| Crystal | Space group | Method | Quadrupole coupling size (Zn) [MHz] | Highest NQR line (Zn) [MHz] | Field gradient Vzz (B) [×10²¹ V/m²] | Field gradient's asymmetry (B) | Quadrupole coupling size (B) [MHz] | Highest NQR line (B) [MHz] |
|---|---|---|---|---|---|---|---|---|
| Ti2Co5ZnB2 | P4/mbm, tetragonal | r2SCAN meta-GGA | 3.48 | 1.04 | -0.28 | 0.60 | 0.270 | 0.143 |